DFT results

compound  space group  functional  remark  elastic stiffness constant C44 [GPa]  Hill-averaged Poisson ratio
AlB5As6  P-6m2  PBE+D3(BJ)  doubtful  9.40  0.241
ordered Ni2Ge0.5Sn0.5  P-6m2  SevenNet-l3i5 (machine-learned potential)  -  8.96  0.455